Computed values

hafnium nitride in Fm-3m, C bound to the Hf vacancy, C next to 1 N, host N displaced off the lattice sites
functional: r2SCAN
C Bader charge: -1.00 e
QTAIM atomic basin volume of C: 9.0 Å³

H-terminated Si0.5Ge0.5(100)-(2×1) (one H per dimer atom), C atom (in C2H2; bonded to H and C, and to Ge of the surface) of reacted C2H2 (inserted into a surface Ge-Si bond), coverage 0.82 per nm²
functional: r²SCAN on r²SCAN+rVV10 geometries
remark: one random arrangement of the alloy; other products may be lower
atoms-in-molecules (AIM) charge on C in the ground state: -0.38 e

hydroxyl-terminated monoclinic HfO2 (-111) (terminal OH: 2.3 nm⁻², bridging OH: 2.3 nm⁻², H2O: 2.3 nm⁻²), C atom (in C9H17N2Zr; bonded to H, 2 C and Zr; one of 5 alike) of the adsorbed product of the step O-H* + ZrCp(NMe2)3 → O-Zr(C5H5)(NMe2)2* + HNMe2, coverage 0.76 per nm²
functional: r²SCAN on r²SCAN+rVV10 geometries
remark: the product may have lower forms
atoms-in-molecules (AIM) charge on C in the ground state: -0.22 e
Bader charge on C in the core-hole state, including the charge of the hole: -1.28 e
Bader electrons gained by the adsorbate upon core-hole creation (overestimates the charge transfer): 0.10

pristine GaAs(110), C atom (bonded to 3 C) of intact adsorbed Pt(MeCp)Me3, coverage 0.74 per nm²
functional: r²SCAN on r²SCAN+rVV10 geometries
remark: partly dissociated, with a bond stretched by over 18%
atoms-in-molecules (AIM) charge on C in the ground state: -0.04 e
Bader charge on C in the core-hole state, including the charge of the hole: -1.21 e
Bader electrons gained by the adsorbate upon core-hole creation (overestimates the charge transfer): 0.27

bare Mo(110), C atom (bonded to 2 H, O and C; one of 3 alike) of intact adsorbed (3-aminopropyl)triethoxysilane, coverage 0.65 per nm²
functional: r²SCAN on r²SCAN+rVV10 geometries
atoms-in-molecules (AIM) charge on C in the ground state: 0.39 e
Bader charge on C in the core-hole state, including the charge of the hole: -0.66 e
Bader electrons gained by the adsorbate upon core-hole creation (overestimates the charge transfer): 0.62
highest minus lowest initial-state C 1s core-level shift (CLS) among like atoms: 0.15 eV

bare AlN(10-10), C atom (bonded to 2 H, N and C; C-N 1.51 Å, C-C 1.52 Å) of intact adsorbed Hf(NEtMe)4, coverage 0.59 per nm²
functional: r²SCAN on r²SCAN+rVV10 geometries
remark: partly dissociated, with a bond stretched by over 18%; at best metastable, as a reacted form is lower
atoms-in-molecules (AIM) charge on C in the ground state: 0.30 e
Bader charge on C in the core-hole state, including the charge of the hole: -0.79 e
Bader electrons gained by the adsorbate upon core-hole creation (overestimates the charge transfer): 0.17

pristine (010) facet of Pnma NiSi (smallest lattice constant b), C atom (bonded to 3 H and B) of intact adsorbed BMe3, coverage 0.89 per nm²
functional: r²SCAN on r²SCAN+rVV10 geometries
remark: the thin slab distorts; the surface is metastable, as it has a lower form
atoms-in-molecules (AIM) charge on C in the ground state: -0.65 e
Bader charge on C in the core-hole state, including the charge of the hole: -1.38 e
Bader electrons gained by the adsorbate upon core-hole creation (overestimates the charge transfer): 0.51

4H-silicon carbide, pair made of beryllium on the silicon site and vanadium on the silicon site, 4H polytype, charge -1, on the Si site with 4 C at 1.88 to 1.89 Å and the Si site with 4 C at 1.89 to 1.90 Å
functional: r2SCAN
C Bader charge (one atom, 1.2 Å from the defect center): -2.15 e
C Bader charge (one atom, 2.0 Å from the defect center): -2.75 e
C Bader charge averaged over 2 atoms located 2.5 Å from the center of the defect: -2.39 e
Si Bader charge averaged over 2 atoms located 2.6 Å from the center of the defect: 2.73 e
C Bader charge averaged over 2 atoms located 2.9 Å from the center of the defect: -2.75 e
C Bader charge (one atom, 3.4 Å from the defect center): -2.41 e

dried amorphous SiO2 substrate with exposed, strained silicon sites and 1.4 × 10¹⁴ free OH groups per cm², C atom (bonded to 2 H, C and Al; one of 3 alike) of intact adsorbed AlEt3, coverage 0.69 per nm²
functional: r²SCAN on r²SCAN+rVV10 geometries
remark: one small patch, and a learned potential made the glass; the surface is metastable, as it has a lower form; at best metastable, as a reacted form is lower
atoms-in-molecules (AIM) charge on C in the ground state: -0.64 e
Bader charge on C in the core-hole state, including the charge of the hole: -1.28 e
Bader electrons gained by the adsorbate upon core-hole creation (overestimates the charge transfer): 0.06
highest minus lowest initial-state C 1s core-level shift (CLS) among like atoms: 0.38 eV

amorphous Al2O3 with 7.2 OH per nm², C atom (bonded to 2 H, C and S) of intact adsorbed HexSH, coverage 0.45 per nm²
functional: r²SCAN on r²SCAN+rVV10 geometries
remark: one small patch, and a learned potential made the glass; the surface is metastable, as it has a lower form
atoms-in-molecules (AIM) charge on C in the ground state: -0.05 e
Bader charge on C in the core-hole state, including the charge of the hole: -1.08 e
Bader electrons gained by the adsorbate upon core-hole creation (overestimates the charge transfer): 0.10

Ru(0001), with a quarter layer of O in hcp hollows (2×2), C atom (bonded to H and 2 C, and to Ru of the surface; C-C 1.44 to 1.45 Å, C-surface Ru 2.40 Å) of intact adsorbed CpH, coverage 0.99 per nm²
functional: r²SCAN on r²SCAN+rVV10 geometries
remark: a bond of the surface opens
atoms-in-molecules (AIM) charge on C in the ground state: -0.23 e
Bader charge on C in the core-hole state, including the charge of the hole: -1.21 e
Bader electrons gained by the adsorbate upon core-hole creation (overestimates the charge transfer): 0.82

amorphous Si3N4 terminated with 4.3 F and 4.3 NH per nm², C atom (bonded to 2 H, O and C) of intact adsorbed EtOH, coverage 0.86 per nm²
functional: r²SCAN on r²SCAN+rVV10 geometries
remark: one small patch, and a learned potential made the glass; the surface is metastable, as it has a lower form
atoms-in-molecules (AIM) charge on C in the ground state: 0.42 e
Bader charge on C in the core-hole state, including the charge of the hole: -0.62 e
Bader electrons gained by the adsorbate upon core-hole creation (overestimates the charge transfer): 0.14

clean Ge(100)-p(2×2) with buckled dimers, C atom (bonded to 2 H, C and Ga; C-C 1.53 Å, C-Ga 1.98 Å; one of 2 alike) of intact adsorbed GaEt3, coverage 0.78 per nm²
functional: r²SCAN on r²SCAN+rVV10 geometries
remark: at best metastable, as a reacted form is lower
atoms-in-molecules (AIM) charge on C in the ground state: -0.23 e
Bader charge on C in the core-hole state, including the charge of the hole: -1.14 e
Bader electrons gained by the adsorbate upon core-hole creation (overestimates the charge transfer): 0.28
highest minus lowest initial-state C 1s core-level shift (CLS) among like atoms: 0.19 eV

bare W(110) surface, C atom (bonded to 2 H and 2 C, and to W of the surface) of intact adsorbed butanal, coverage 0.88 per nm²
functional: r²SCAN on r²SCAN+rVV10 geometries
atoms-in-molecules (AIM) charge on C in the ground state: 0.00 e
Bader charge on C in the core-hole state, including the charge of the hole: -1.08 e
Bader electrons gained by the adsorbate upon core-hole creation (overestimates the charge transfer): 0.54

pristine (010) facet of β-phase Ga2O3, C atom (in C2H6Ga; bonded to 3 H and Ga; C-Ga 1.97 Å) of reacted GaMe3 (split into C2H6Ga (on O) and CH3 (on Ga)), coverage 0.73 per nm²
functional: r²SCAN on r²SCAN+rVV10 geometries
remark: the surface is metastable, as it has a lower form; other products may be lower
atoms-in-molecules (AIM) charge on C in the ground state: -0.49 e
Bader charge on C in the core-hole state, including the charge of the hole: -1.25 e
Bader electrons gained by the adsorbate upon core-hole creation (overestimates the charge transfer): 0.19

iridium oxide in P4_2/mnm, carbon interstitial, most stable site, C takes a site of O and pushes that atom out, C next to 1 O, host O displaced off the lattice sites
functional: r2SCAN
C Bader charge: 0.54 e
QTAIM atomic basin volume of C: 6.9 Å³

an extra C atom in amorphous W4N, in one cell, at the highest saddle of the easiest endless path, with nearby atoms W 1.93, W 1.98, W 2.18, W 2.23, W 2.36 Å away
functional: r2SCAN
remark: a learned potential made the glass
q_Bader(C): -1.46 e
approximate V̄_C per atom: 7.4 Å³
Δr_max over all host atoms (found for W): 0.48 Å

bixbyite Y2O3 exposing an adsorbate-free (111) plane, C atom (in C5H7O2; bonded to 3 H and C; one of 2 alike) of reacted acetylacetone (enol) (split into C5H7O2 (on Y) and H (on O)), coverage 0.52 per nm²
functional: r²SCAN on r²SCAN+rVV10 geometries
remark: other products may be lower
atoms-in-molecules (AIM) charge on C in the ground state: -0.05 e
Bader charge on C in the core-hole state, including the charge of the hole: -1.13 e
Bader electrons gained by the adsorbate upon core-hole creation (overestimates the charge transfer): 0.13

bare Cu(111) surface, C atom (bonded to 3 H and C; 3.5 Å above the adsorbate-free surface's top heavy atom; one of 2 alike) of intact adsorbed dicobalt hexacarbonyl tert-butylacetylene, coverage 0.67 per nm²
functional: r²SCAN on r²SCAN+rVV10 geometries
remark: partly dissociated, with a bond stretched by over 18%
atoms-in-molecules (AIM) charge on C in the ground state: 0.04 e
Bader charge on C in the core-hole state, including the charge of the hole: -1.09 e
Bader electrons gained by the adsorbate upon core-hole creation (overestimates the charge transfer): 0.63
highest minus lowest initial-state C 1s core-level shift (CLS) among like atoms: 0.08 eV

hydroxylated wz-ZnO(0001) (5.6 μ-OH nm⁻²), C atom (in C2H5Zn; bonded to 3 H and C) of reacted ZnEt2 (split into C2H5Zn (on O) and C2H5 (on Zn)), coverage 0.92 per nm²
functional: r²SCAN on r²SCAN+rVV10 geometries
remark: the slab has an unscreened polarization field; other products may be lower
atoms-in-molecules (AIM) charge on C in the ground state: 0.02 e
Bader charge on C in the core-hole state, including the charge of the hole: -1.08 e
Bader electrons gained by the adsorbate upon core-hole creation (overestimates the charge transfer): 0.16

clean rutile TiO2(110) surface, C atom (in CHO2; bonded to H and 2 O) of reacted HCOOH (split into CHO2 (on Ti) and H (on O)), coverage 0.87 per nm²
functional: r²SCAN on r²SCAN+rVV10 geometries
remark: other products may be lower; less sure, as electrons probably drifted into a level that the hole pulls down
Bader charge on C in the core-hole state, including the charge of the hole: 0.50 e
Bader electrons gained by the adsorbate upon core-hole creation (overestimates the charge transfer): 0.36

hexagonal boron nitride, pair made of aluminum on the boron site and carbon on the boron site, at the measured lattice, charge -1, atom: C with 3 N at 1.31 to 1.41 Å, part of the defect
functional: r2SCAN
QTAIM atomic charge of C in the ground state: 1.61 e

pristine hexagonal La2O3(0001), C atom (bonded to 3 H and C) of intact adsorbed EtSH, coverage 0.83 per nm²
functional: r²SCAN on r²SCAN+rVV10 geometries
remark: at best metastable, as a reacted form is lower; a little less sure, as it converged slowly
Bader charge on C in the core-hole state, including the charge of the hole: -1.12 e
Bader electrons gained by the adsorbate upon core-hole creation (overestimates the charge transfer): 0.10

pristine TiN(100), C atom (in C2H5; bonded to 3 H and C) of the adsorbed product of the step GaEt3 → GaEt2* + Et*, coverage 0.86 per nm²
functional: r²SCAN on r²SCAN+rVV10 geometries
remark: the product may have lower forms
atoms-in-molecules (AIM) charge on C in the ground state: 0.04 e
Bader charge on C in the core-hole state, including the charge of the hole: -1.11 e
Bader electrons gained by the adsorbate upon core-hole creation (overestimates the charge transfer): 0.51